DFT results

the SmRu2Si2 (100) surface (I4/mmm) (4.2 Å thick layer) was studied in PBEsol+SOC, where its surface energy per unit area equals 2.2 J m⁻².
Within MACE-MPA-0 (machine-learned potential), Ag2Cu7 (C2/m) is found to have a cell volume per atom of 13 A^3/atom.